1. bare a-InGaZnO4 surface, surface Ga atom (bonded to 4 O, and to F of the adsorbate; 1.7 Å below the adsorbate-free surface's top heavy atom) beside intact adsorbed XeF2, adsorption density 0.86 nm⁻²: r2SCAN ΔSCF on r2SCAN+rVV10 geometries (remark: its lab check passed, but had no case like this; one small patch, and a learned potential made the glass; at best metastable, as a reacted form is lower) core-level Ga 2p3/2 binding-energy shift (relative to the substrate's own line) -0.03 eV, initial-state part of the Ga 2p3/2 shift (relative to the substrate's own line) -0.33 eV, final-state (screening) part of the Ga 2p3/2 shift (relative to the substrate's own line) 0.30 eV